Calculated properties

When the gas-phase reaction Hf(CH3O)(MeCp)2(CH3) + C6H5OH → Hf(OC6H5)(CH3O)(MeCp)2 + CH4 (second reactant: a molecular model of a phenolic hydroxyl; surface modeled: an oxidised carbon mask, or a resist) is calculated with transition-state theory with Eckart tunneling on ωB97M-V//ωB97X-D3(BJ) (remark: not checked against measurements), the log10(k∞/cm³ molecule⁻¹ s⁻¹) at 100 °C is -20.5, the log10(k∞/cm³ molecule⁻¹ s⁻¹) at 200 °C is -19.7, the log10(k∞/cm³ molecule⁻¹ s⁻¹) at 300 °C is -19.2 and the log10(k∞/cm³ molecule⁻¹ s⁻¹) at 400 °C is -18.8. When a perovskite SrTiO3 supercell of 4 formula units with 1 Ti replaced by Ga and another 1 by Ta (lowest arrangement found, stress-free, space group P4/m, pseudocubic axes a ≤ b ≤ c) is calculated with DFT-LDA (remark: not checked against measurements), the a is 3.855 angstrom, the unit cell parameter b is 3.855 angstrom, the lattice constant c is 3.915 angstrom, the unit-cell volume per formula unit (V/Z) is 58.18 Å³ and the average bond angle at anions shared by neighboring octahedra is 171.0 deg.